Simulation summary

Task: estimate the optB88-vdW//rev-vdW-DF2 result for *CH3O → *HCHO + *H on the Al/Ru-terminated RuAl(110) facet (remark: not checked against measurements).
Answer: reaction energy E_rxn, non-interacting separate adsorbates 0.00 eV

Q: What does RPBE//rev-vdW-DF2 give for the elementary step Si3H8* ⟶ SiH3SiH2* + SiH3* on NiSi2(111) (Si termination) precovered with 5.2 CH2CHCH2/nm² (1.15 nm² cell) (remark: not checked against measurements; the surface itself rearranges; the layer rearranges into a higher form than its reference, and a lower one may exist; the layer has a lower arrangement that the search missed; the search may have missed a lower arrangement of the layer)?
A: The reaction energy E_rxn, non-interacting separate adsorbates is 1.47 eV.

Q: What does optB88-vdW//rev-vdW-DF2 give for Mo((CH3)3CN)2(NH3)* → Mo((CH3)3CN)2* + NH3* over Mo/N-terminated β-Mo2N(001) (remark: this method puts whole depositions too far uphill; the program warned about an electronic state)?
A: The reaction energy E_rxn, non-interacting separate adsorbates is -0.70 eV.

Q: What does r2SCAN+rVV10//rev-vdW-DF2 give for the reaction CH3CH2OH* → CH3CHOH* + H* on Ir(111) precovered with 1.9 (MeCp) per nm² (1.61 nm² cell) (remark: not checked against measurements)?
A: The reaction energy E_rxn, non-interacting separate adsorbates is -0.29 eV.

Q: What does rev-vdW-DF2 give for the reaction Co(EtCp)2* → Co(EtCp)* + (EtCp)* on Co/Si-terminated CoSi2(110) (remark: this method puts whole depositions too far uphill)?
A: The reaction energy E_rxn, non-interacting separate adsorbates is -1.57 eV.

Q: What does rev-vdW-DF2 give for the reaction CH3CC* → CH2CC* + H* on Hf/N-terminated HfN(100) (remark: not checked against measurements)?
A: The reaction energy E_rxn, non-interacting separate adsorbates is -0.08 eV.

Q: What does rev-vdW-DF2 on r2SCAN+rVV10 geometries give for the reaction Si-O + HF → Si-F + H-O of one molecule with one Si-O bond in amorphous phase of CaMgSi2O6 (at one 1.6 Å bond picked for a low transition state, with the attacked Si bonded to 4 O, and the leaving O to 1 Si and 2 Ca at angles of 94° and 134° to the bond) (remark: the same calculation in r2SCAN+rVV10 missed its lab check on reaction energies; a learned potential made the glass; other bonds change too; the search is unsure in glasses with a metal; the attacked bond doesn't fully break)?
A: The ΔE_rxn (vs. free molecule + empty glass, negative = favourable) is -0.40 eV.

Task: estimate the optB88-vdW//rev-vdW-DF2 result for the reaction Al(CH3)2* → Al(CH3)* + CH3* on Al/Cu-terminated θ-CuAl2(101) (remark: this method puts whole depositions too far uphill).
Answer: reaction energy E_rxn, non-interacting separate adsorbates 0.03 eV

Task: estimate the r2SCAN+rVV10//rev-vdW-DF2 result for dissociation of adsorbed CH2 into CH* and H* on Al-terminated Ni2Al3(10-11) (remark: not checked against measurements).
Answer: reaction energy E_rxn, non-interacting separate adsorbates -0.78 eV

Q: What does rev-vdW-DF2 on r2SCAN+rVV10 geometries give for the reaction Si-O + HCl → Si-Cl + H-O of one molecule with one Si-O bond in amorphous phase of HfSiO4 (lowest found in a search over such bonds) (remark: the same calculation in r2SCAN+rVV10 missed its lab check on reaction energies; a learned potential made the glass; the search is unsure in glasses with a metal; the attacked bond doesn't fully break)?
A: The ΔE_rxn (vs. free molecule + empty glass, negative = favourable) is -0.48 eV.

Q: What does optB88-vdW//rev-vdW-DF2 give for *SiH2 → *SiH + *H on the Si/Ti-terminated Ti5Si3(0001) facet (remark: not checked against measurements; the program warned about an electronic state)?
A: The reaction energy E_rxn, non-interacting separate adsorbates is -0.84 eV.

Task: estimate the rev-vdW-DF2//r2SCAN+rVV10 result for the reaction OMe* → H2C=O* + H* (ligand's decomposition on a metal; following MeOH → OMe* + H) on bare Rh(111) surface (0.99 nm² cell) (remark: not checked against measurements; its electronic state is in doubt; r2SCAN+rVV10's magnetism here may be an artefact).
Answer: reaction energy (ΔE_rxn) -0.10 eV

Task: estimate the r2SCAN on r2SCAN+rVV10 geometries result for the reaction La-O + HCl → La-Cl + H-O of one molecule with one La-O bond in amorphous phase of La2Hf2O7 (at one 2.55 Å bond picked as typical, with the attacked La bonded to 8 O, and the leaving O to 2 Hf and 2 La at angles of 95°, 99° and 129° to the bond) (remark: the same calculation in r2SCAN+rVV10 missed its lab check on reaction energies; a learned potential made the glass; other bonds change too; the search is unsure in glasses with a metal; the molecule falls apart with no barrier; the attacked bond doesn't fully break).
Answer: ΔE_rxn (vs. free molecule + empty glass, negative = favourable) -0.71 eV

Q: What does rev-vdW-DF2//r2SCAN+rVV10 give for the reaction O-H* + O-Mn(iPr-amd)* → (O)2Mn* + HiPr-amd (later ligand exchange; following O-H* + Mn(iPr-amd)2 → O-Mn(iPr-amd)* + HiPr-amd; the grafted Mn is bonded to one O and one OH of the surface; iPr-amd = N,N'-diisopropylacetamidinato) on amorphous SiO2 with 4.1 OH/nm² (1.45 nm² cell) (remark: not checked against measurements; a second program differs on some of this step's energies; one patch of a glass that a learned potential made)?
A: The energy change of reaction, final state = separated products is 1.26 eV, the surface reaction energy excluding product desorption is -0.41 eV and the desorption energy of the gaseous product is 1.67 eV.

Q: What does optB88-vdW//rev-vdW-DF2 give for the reaction HCOOH* → CHOH* + O* on Mo(321) precovered with 2.4 (Cp) per nm² (1.67 nm² cell) (remark: not checked against measurements; the layer has a lower arrangement that the search missed)?
A: The reaction energy E_rxn, non-interacting separate adsorbates is -1.11 eV.

Q: What does optB88-vdW//rev-vdW-DF2 give for the reaction SiH3Cl* → SiH3* + Cl* on Si-terminated PtSi(011) (axes b < a < c) precovered with 15.8 Si per nm² (1.58 nm² cell) (remark: not checked against measurements; the surface itself rearranges; the layer rearranges into a lower form than its reference; the search may have missed a lower arrangement of the layer)?
A: The reaction energy E_rxn, non-interacting separate adsorbates is -1.48 eV.

Q: What does r2SCAN+rVV10 give for the reaction O-H* + Ga(NMe2)3 → O-Ga(NMe2)2* + HNMe2 (first ligand exchange) on hydroxylated (010) surface of β-Ga2O3 with terminal and bridging OH densities of 5.8 and 5.8 nm⁻², respectively (1.37 nm² cell) (remark: not checked against measurements; a surface atom is also pulled from its site; other bonds change too)?
A: The E(separated products) − E(separated reactants) is -1.75 eV and the desorption energy of the gaseous product is 0.18 eV.

Task: estimate the optB88-vdW//rev-vdW-DF2 result for the reaction AlH(N(CH3)2)2* → Al(N(CH3)2)2* + H* on Al-terminated D023-ZrAl3(110) (remark: this method puts whole depositions too far uphill).
Answer: reaction energy E_rxn, non-interacting separate adsorbates 0.24 eV

Q: What does HSE06-D3(BJ)//r2SCAN+rVV10 give for the ligand transfer F* + AlCl(CH3)2 → Cl* + AlF(CH3)2, which hands Cl to a top Ga atom (originally bonded to 5 F) on fivefold site on the (01-12) surface of GaF3 (2.01 nm² cell) (remark: not checked against measurements; the ligand ends on another atom)?
A: The E(separated products) − E(most strongly bound state found) is 2.48 eV.

Q: What does PBE0-D3(BJ) on r2SCAN+rVV10 geometries give for the reaction Si-C + H2S → Si-SH + H-C of one molecule with one Si-C bond in a-SiC:H with 42 at.% H (modeled as Si40C44H60) (at one 1.9 Å bond picked for a low transition state, with the attacked Si bonded to 4 C, and the leaving C to 4 Si at angles of 86°, 121° and 122° to the bond) (remark: the same calculation in r2SCAN+rVV10 missed its lab check on reaction energies; the glass is a bond-switching model)?
A: The ΔE_rxn (vs. free molecule + empty glass, negative = favourable) is 1.09 eV.

Task: estimate the rev-vdW-DF2//r2SCAN+rVV10 result for the reaction AlCl3(g) → AlCl2* + Cl* (dissociative adsorption; AlCl2 goes to the Al adatom and Cl to the Al rest atom) at an adatom and the nearest rest atom (bare Al and bare Al) on clean Al-adatom AlN(0001)-(2×2) surface (1.00 nm² cell) (remark: not checked against measurements; one fragment hasn't reached its own site; other bonds change too).
Answer: energy of the product relative to the separated reactants -3.08 eV

Task: estimate the RPBE//rev-vdW-DF2 result for the elementary step NH3* → NH2* + H* on the Ru(10-15) surface precovered by 1.2 chd nm⁻² (1.69 nm² cell, chd: 1,3-cyclohexadiene) (remark: not checked against measurements).
Answer: reaction energy E_rxn, non-interacting separate adsorbates -0.51 eV

Q: What does r2SCAN+rVV10 give for the reaction Ge-Ge + NH3 → Ge-NH2 + H-Ge of one molecule with one Ge-Ge bond in amorphous phase of GeSe (lowest found in a search over such bonds) (remark: this method missed its lab check on reaction energies; a learned potential made the glass)?
A: The ΔE_rxn (vs. free molecule + empty glass, negative = favourable) is 0.38 eV.

Q: What does rev-vdW-DF2 give for Mo(PF3)3* → Mo(PF3)2* + PF3* on Si-terminated Mo5Si3(110) (remark: this method puts whole depositions too far uphill)?
A: The reaction energy E_rxn, non-interacting separate adsorbates is 0.19 eV.

Task: estimate the HSE06-D3(BJ)//r2SCAN+rVV10 result for the reaction PH2* + H* → PH* + H2(g) (elimination from an adsorbed fragment; the group's H leaves with the other site's H) at neighbouring atoms of two dimers in one row (Ge-PH2 and Ge-H) on Ge(001)-(2×1):H surface, apart from the reacting sites (2.56 nm² cell) (remark: not checked against measurements; the path's product lies well above the lowest).
Answer: energy change of reaction, final state = separated products 2.13 eV

Task: estimate the r2SCAN+rVV10 result for the reaction C2H5* + H* → C2H6(g) (recombinative desorption) at an adatom and the nearest rest atom (N-C2H5 and In-H) on (2×2) N-adatom reconstruction of InN(0001) (otherwise H-covered) (1.30 nm² cell) (remark: not checked against measurements; a structure isn't fully relaxed).
Answer: energy change of reaction, final state = separated products 1.80 eV and desorption energy of the gaseous product 0.38 eV

Task: estimate the r2SCAN on r2SCAN+rVV10 geometries result for the reaction P=O + HCl → P(Cl)-OH of one molecule with one P=O bond in P-doped amorphous SiO2 (PSG) with eight Si atoms for every P atom (simulation cell Si32P4O74) (mean over 3 typical bonds) (remark: the same calculation in r2SCAN+rVV10 missed its lab check on reaction energies; the glass is a bond-switching model; many such bonds gave no path).
Answer: ΔE_rxn (vs. free molecule + empty glass, negative = favourable) 1.12 eV

Q: What does r2SCAN+rVV10//rev-vdW-DF2 give for the reaction Sc(CH3NCH2)(N(CH3)2)2* → Sc(N(CH3)2)2* + CH3NCH2* on Sc/Si-terminated ScSi(010) (axes c < a < b) (remark: this method puts whole depositions too far uphill)?
A: The reaction energy E_rxn, non-interacting separate adsorbates is 1.68 eV.

Task: estimate the RPBE//rev-vdW-DF2 result for the reaction Al(Me-amd)(CH3)2* → Al(CH3)2* + Me-amd* on Al-terminated NiAl(100) (Me-amd: N,N'-dimethylacetamidinate) (remark: this method puts whole depositions too far uphill).
Answer: reaction energy E_rxn, non-interacting separate adsorbates -0.26 eV

Q: What does optB88-vdW//rev-vdW-DF2 give for the elementary step SiH3Cl* → SiH2Cl* + H* on NiSi(111) (Ni/Si termination) precovered with 1.9 cyclopentadienyl (Cp) per nm² (1.54 nm² cell) (remark: not checked against measurements; an adsorbed state may be short-lived)?
A: The reaction energy E_rxn, non-interacting separate adsorbates is -1.39 eV.

Task: estimate the rev-vdW-DF2//r2SCAN+rVV10 result for the reaction AlMe2* → AlMe* + Me* (further dissociation; following AlMe3 → AlMe2* + Me*; the grafted Al is bonded to three O of the surface) on bare α-Al2O3(0001) (1.37 nm² cell) (remark: not checked against measurements; other bonds change too).
Answer: reaction energy (ΔE_rxn) -0.41 eV

Task: estimate the rev-vdW-DF2 result for CH2CH(ads) → C2H2(ads) + H(ads) on Al/Cu-terminated η2-CuAl(001) in the b < c < a axis setting (remark: not checked against measurements).
Answer: reaction energy E_rxn, non-interacting separate adsorbates 0.24 eV